Simulation summary

Q: What does PET-OMAD-S (machine-learned potential) give for Hf2Mo3Ge4 (P21/c)?
A: The lowest optical phonon frequency at Γ (imaginary shown as negative) is 61.85 cm-1.

Q: What does DFT-r2SCAN give for AgInS2 (AIS) (R3m, no. 160)?
A: The a is 3.825 angstrom and the unit-cell parameter c is 20.76 angstrom.

Q: What does PBEsol+DMFT give for the (10-10) facet of magnesium rhodium aluminum silicide (Mg3RhAl3Si2) (P-62m, no. 189) (d_slab = 5.8 Å)?
A: The maximum long-time d-shell magnetic moment in the paramagnetic phase is 0.024 μB, the largest equal-time local magnetic moment of any d shell is 1.042 μB and the quasiparticle mass enhancement factor m*/m_b is 1.006.

Task: estimate the DFT-HSE06 result for the (100) facet of CoAl3 intermetallic (P4_2/mnm, no. 136) (d_slab = 15.5 Å).
Answer: electronic density of states near the Fermi level (within about 0.2 eV) 0.306 states/eV per atom

Task: estimate the OFR2 result for the neutral gallium vacancy in scandium zirconium gallium nitride (Sc2ZrGaN) (P4/mmm, no. 123) (40 atoms/cell).
Answer: electronic density of states near the Fermi level (within about 0.4 eV) 0.581 states/eV per atom

Task: estimate the DFT-HSE06 result for the (001) facet of indium telluride (In3Te) (Pnma, no. 62) (d_slab = 9.7 Å) (remark: doubtful: it includes the strain energy of another functional's geometry).
Answer: surface energy σ 0.23 J m-2

Q: What does DFT (LDA) give for MgRh4In3 intermetallic (I4/mmm, no. 139)?
A: The electronic density of states near the Fermi level (within about 0.4 eV) is 0.282 states/eV per atom.

Q: What does PET-OMat-S (machine-learned potential) give for the (001) facet of LaRhSn2 intermetallic (Cmcm, no. 63) (d_slab = 9.2 Å)?
A: The surface energy σ is 0.84 J m-2.

Q: What does r2SCAN+SOC give for PdAuIn2 (P4/mmm)?
A: The electronic density of states near the Fermi level (within about 0.2 eV) is 0.261 states/eV per atom and the avg. Fermi velocity v_F is 9.938 10⁵ m/s.

Task: estimate the DFT-HSE06 result for the (001) facet of InHBr (C2/m, no. 12) (d_slab = 8.9 Å).
Answer: calculated direct band gap 3.275 eV

Task: estimate the r2SCAN+rVV10 result for the (10-10) facet of scandium gallium oxide (Sc3GaO) (P6_3/mmc, no. 194) (d_slab = 10.5 Å).
Answer: surface energy σ 1.51 J m-2

Task: estimate the DFT-r2SCAN result for the (010) surface of Ag2SiTe3 (Imm2) (19.4 Å film).
Answer: mean nearest-neighbor separation 2.596 angstrom, extent of the slab's atomic coordinates along the surface normal 17.45 angstrom and minimum nearest-neighbour distance 2.458 angstrom